Simulation summary

With DFT (PBE), we obtain for Pb3SSe2 (Immm) a calculated E_gap of 0.44 eV. With optB88-vdW, we obtain for the Sn_As defect (site 2 of 2) in rhombohedral B₅N₃As₂ (R3m, no. 160) (with 16.7% tin) a mean density of states in a window of roughly ±0.4 eV centred on EF of 0.132 states/eV per atom. Calculations on the (112̄0) surface of trigonal SnP (tin monophosphide) (P3̄m1, no. 164) (thickness t = 8.3 Å) with DFT (PBE) yield a specific surface energy of 0.43 J/m2. Calculations on monoclinic Pt₃CoGe₂Si₂ (Pm, no. 6) with DFT (PBE) yield a volume of 15.1 A^3/atom. Calculations on rhombohedral LiNO₃ (lithium nitrate) (R3̄c, no. 167) with DFT (PBEsol) yield an average ε∞ of 2.714, a polarization-averaged long-wavelength refractive index of 1.647 and a birefringence Δn (ne − no) of -0.283. When it is measured, the refractive index is 1.735 (at 589 nm, in the basal plane). With HSE06 hybrid DFT, we obtain for the (110) surface of diaspore (HAlO₂) (thickness t = 5.5 Å) (remark: doubtful: the cells may differ in a second way, such as a distortion that only some of them made, so their differences needn't come from the stated change) a calculated minimum vertical band gap of 5.097 eV. Calculations on hexagonal Fe₆Sn₂GeSi₃ (P6̄m2, no. 187) with DFT-LDA yield a mean density of states in a window of roughly ±0.4 eV centred on EF of 0.922 states/eV per atom, a spin polarisation near the Fermi level of -58.53 % and a maximum local spin moment of 1.161 μB. Calculations on hexagonal Mo-Ru compound MoRu (P6̄m2, no. 187) with DFT (PBE) yield a lattice parameter a of 2.770 Å, a c-axis length of 4.447 Å, a volumetric mass density of 11.07 g/cm3, a mean nearest-neighbour distance of 2.739 Å and a smallest interatomic separation of 2.739 Å.